Calculated properties

When MnWCl7 (space group P42/mmc) is calculated with r²SCAN+rVV10, the mass density is 3.25 g/cm3, the formation energy with respect to competing phases is 47 meV per atom and the atomization energy per atom is 3.59 eV per atom.
We ran r²SCAN+rVV10 on BPS3 (space group P212121) and found that its V/N is 22.9 Å3/atom.
When CoCrO2(OH)2 (space group Pmc21) is calculated with r2SCAN, the mass density is 4.39 g/cm3, the formation energy with respect to competing phases is 28 meV per atom and the atomization energy per atom is 4.59 eV per atom.
We ran r²SCAN+rVV10 on Bi2GaO4Br (space group P4/nbm) and found that its formation energy from the elements is -1.54 eV per atom.
We ran r2SCAN on BeInAlTe4 (space group I-4) and found that its formation energy from the elements is -0.50 eV per atom.
We ran HSE06 on Rb2O2 (space group Cmce, No. 64) and found that its calculated Eg^dir is 3.65 eV.
When TlY2Cl7 (space group Cm, No. 8) is calculated with HSE06, the formation energy from the elements is -2.21 eV per atom.
We ran r2SCAN on Ti4C2N (space group P2/c, No. 13) and found that its formation energy from the elements is -1.26 eV per atom.